[r2SCAN meta-GGA] SrIrPdSn2 (P4/nmm): unscreened Drude ħω_p = 4.20 eV, minimum unscreened ħω_p over polarizations = 2.88 eV, first (lowest) plasmon energy = 12.21 eV, LSPR quality factor −ε′/ε″ (λ = 633 nm) = 0.78, solar absorptance αs (opaque) = 36 %, fraction of daylight transmitted by a 10-nm-thick film = 43 %
[r2SCAN+rVV10] In2Ta3Se6 (P-6m2): unscreened Drude ħω_p = 1.88 eV, minimum unscreened ħω_p over polarizations = 1.29 eV, first (lowest) plasmon energy = 19.86 eV, solar absorptance αs (opaque) = 60 %, fraction of daylight transmitted by a 10-nm-thick film = 38 %, width of the hyperbolic frequency range = 0.00 eV
[r2SCAN meta-GGA] Ti2TaNb (F-43m): unscreened Drude ħω_p = 5.76 eV, first (lowest) plasmon energy = 9.84 eV, LSPR quality factor −ε′/ε″ (λ = 633 nm) = 0.11, solar absorptance αs (opaque) = 37 %, fraction of daylight transmitted by a 10-nm-thick film = 30 %, mean imaginary part of the interband dielectric function from 800 to 2500 nm = 39
[r2SCAN meta-GGA] Y2MgRh5Si2 (P4/mbm): unscreened Drude ħω_p = 3.43 eV, minimum unscreened ħω_p over polarizations = 1.76 eV, first (lowest) plasmon energy = 13.43 eV, LSPR quality factor −ε′/ε″ (λ = 633 nm) = 0.23, solar absorptance αs (opaque) = 43 %, fraction of daylight transmitted by a 10-nm-thick film = 31 %
[r2SCAN+rVV10] CaBi2 (I41/amd): unscreened Drude ħω_p = 4.39 eV, minimum unscreened ħω_p over polarizations = 1.41 eV, first (lowest) plasmon energy = 13.71 eV, LSPR quality factor −ε′/ε″ (λ = 633 nm) = 0.35, solar absorptance αs (opaque) = 35 %, fraction of daylight transmitted by a 10-nm-thick film = 24 %
[r2SCAN meta-GGA] gamma-Ni31Si12: unscreened Drude ħω_p = 1.95 eV, minimum unscreened ħω_p over polarizations = 1.79 eV, LSPR quality factor −ε′/ε″ (λ = 633 nm) = 0.35, solar absorptance αs (opaque) = 39 %, fraction of daylight transmitted by a 10-nm-thick film = 30 %, mean imaginary part of the interband dielectric function from 800 to 2500 nm = 46
[r2SCAN meta-GGA] SrAu5Ge2 (Immm): unscreened Drude ħω_p = 4.69 eV, minimum unscreened ħω_p over polarizations = 4.52 eV, first (lowest) plasmon energy = 11.78 eV, LSPR quality factor −ε′/ε″ (λ = 633 nm) = 0.16, solar absorptance αs (opaque) = 40 %, fraction of daylight transmitted by a 10-nm-thick film = 27 %
[r2SCAN meta-GGA] Ir2CrGa (P4/mmm): unscreened Drude ħω_p = 4.45 eV, minimum unscreened ħω_p over polarizations = 3.93 eV, first (lowest) plasmon energy = 16.29 eV, solar absorptance αs (opaque) = 40 %, fraction of daylight transmitted by a 10-nm-thick film = 20 %, width of the hyperbolic frequency range = 0.00 eV
[r2SCAN meta-GGA] Y4SbPS2 (P2/m): unscreened Drude ħω_p = 4.02 eV, minimum unscreened ħω_p over polarizations = 3.66 eV, first (lowest) plasmon energy = 1.64 eV, width of the transparency window above the plasmon = 0.00 eV, solar absorptance αs (opaque) = 58 %, fraction of daylight transmitted by a 10-nm-thick film = 61 %
[r2SCAN meta-GGA] La2ScIr4Sb3 (P-4m2): unscreened Drude ħω_p = 2.32 eV, first (lowest) plasmon energy = 14.49 eV, solar absorptance αs (opaque) = 54 %, fraction of daylight transmitted by a 10-nm-thick film = 28 %, width of the hyperbolic frequency range = 0.00 eV, mean imaginary part of the interband dielectric function from 800 to 2500 nm = 22
[r2SCAN+rVV10] CaIn3Bi2 (C2/c): unscreened Drude ħω_p = 3.97 eV, minimum unscreened ħω_p over polarizations = 3.51 eV, first (lowest) plasmon energy = 11.73 eV, LSPR quality factor −ε′/ε″ (λ = 633 nm) = 0.76, solar absorptance αs (opaque) = 26 %, fraction of daylight transmitted by a 10-nm-thick film = 16 %
[r2SCAN meta-GGA] Y5In4Al (P4/mmm): unscreened Drude ħω_p = 3.47 eV, minimum unscreened ħω_p over polarizations = 2.90 eV, first (lowest) plasmon energy = 12.63 eV, LSPR quality factor −ε′/ε″ (λ = 633 nm) = 0.14, solar absorptance αs (opaque) = 40 %, fraction of daylight transmitted by a 10-nm-thick film = 18 %
[r2SCAN meta-GGA] Au (R-3m): unscreened Drude ħω_p = 8.99 eV, minimum unscreened ħω_p over polarizations = 8.88 eV, LSPR quality factor −ε′/ε″ (λ = 633 nm) = 2.8, solar absorptance αs (opaque) = 21 %, fraction of daylight transmitted by a 10-nm-thick film = 49 %, mean imaginary part of the interband dielectric function from 800 to 2500 nm = 2.5; vs experiment: Au (Fm-3m): plasma energy 9.1 eV (Drude model parameter)
[r2SCAN meta-GGA] ScFe2Ga (Pmma): unscreened Drude ħω_p = 3.71 eV, minimum unscreened ħω_p over polarizations = 3.22 eV, first (lowest) plasmon energy = 14.68 eV, LSPR quality factor −ε′/ε″ (λ = 633 nm) = 0.08, solar absorptance αs (opaque) = 42 %, fraction of daylight transmitted by a 10-nm-thick film = 23 %
[r2SCAN meta-GGA] Ag3Ga3Sn (P63/mmc): unscreened Drude ħω_p = 6.18 eV, minimum unscreened ħω_p over polarizations = 5.71 eV, first (lowest) plasmon energy = 10.82 eV, LSPR quality factor −ε′/ε″ (λ = 633 nm) = 1.3, solar absorptance αs (opaque) = 20 %, fraction of daylight transmitted by a 10-nm-thick film = 18 %
[r2SCAN meta-GGA] MoFeNi6 (P4/mmm): unscreened Drude ħω_p = 3.04 eV, minimum unscreened ħω_p over polarizations = 2.90 eV, LSPR quality factor −ε′/ε″ (λ = 633 nm) = 0.23, solar absorptance αs (opaque) = 33 %, fraction of daylight transmitted by a 10-nm-thick film = 11 %, width of the hyperbolic frequency range = 0.00 eV
[r2SCAN+rVV10] GaSn4Te5 (Immm): unscreened Drude ħω_p = 3.88 eV, first (lowest) plasmon energy = 14.93 eV, LSPR quality factor −ε′/ε″ (λ = 633 nm) = 0.50, solar absorptance αs (opaque) = 35 %, fraction of daylight transmitted by a 10-nm-thick film = 13 %, width of the hyperbolic frequency range = 0.00 eV
[r2SCAN meta-GGA] Ca3Y3Si4 (Amm2): unscreened Drude ħω_p = 1.76 eV, minimum unscreened ħω_p over polarizations = 1.52 eV, first (lowest) plasmon energy = 13.48 eV, solar absorptance αs (opaque) = 55 %, fraction of daylight transmitted by a 10-nm-thick film = 30 %, width of the hyperbolic frequency range = 0.00 eV
[r2SCAN+rVV10] Y4PTe2S (P2/m): unscreened Drude ħω_p = 3.40 eV, minimum unscreened ħω_p over polarizations = 2.28 eV, first (lowest) plasmon energy = 16.56 eV, solar absorptance αs (opaque) = 55 %, fraction of daylight transmitted by a 10-nm-thick film = 49 %, width of the hyperbolic frequency range = 0.77 eV
[r2SCAN meta-GGA] Y2AgGa3 (P3m1): unscreened Drude ħω_p = 2.52 eV, minimum unscreened ħω_p over polarizations = 1.48 eV, first (lowest) plasmon energy = 13.44 eV, solar absorptance αs (opaque) = 45 %, fraction of daylight transmitted by a 10-nm-thick film = 17 %, width of the hyperbolic frequency range = 0.06 eV
[r2SCAN meta-GGA] CaPt2AlSi (I-4m2): unscreened Drude ħω_p = 5.95 eV, minimum unscreened ħω_p over polarizations = 4.18 eV, first (lowest) plasmon energy = 15.80 eV, LSPR quality factor −ε′/ε″ (λ = 633 nm) = 1.1, solar absorptance αs (opaque) = 29 %, fraction of daylight transmitted by a 10-nm-thick film = 34 %
[r2SCAN meta-GGA] Y2Pt9Al16 (Immm): unscreened Drude ħω_p = 4.03 eV, minimum unscreened ħω_p over polarizations = 2.17 eV, first (lowest) plasmon energy = 17.58 eV, LSPR quality factor −ε′/ε″ (λ = 633 nm) = 0.12, solar absorptance αs (opaque) = 42 %, fraction of daylight transmitted by a 10-nm-thick film = 30 %
[r2SCAN meta-GGA] CaV2B6 (Immm): unscreened Drude ħω_p = 3.81 eV, minimum unscreened ħω_p over polarizations = 3.69 eV, first (lowest) plasmon energy = 20.13 eV, LSPR quality factor −ε′/ε″ (λ = 633 nm) = 0.06, solar absorptance αs (opaque) = 45 %, fraction of daylight transmitted by a 10-nm-thick film = 30 %
[r2SCAN meta-GGA] NbW4Mo3 (Pmmm): unscreened Drude ħω_p = 7.21 eV, first (lowest) plasmon energy = 12.41 eV, LSPR quality factor −ε′/ε″ (λ = 633 nm) = 0.04, solar absorptance αs (opaque) = 36 %, fraction of daylight transmitted by a 10-nm-thick film = 17 %, width of the hyperbolic frequency range = 0.00 eV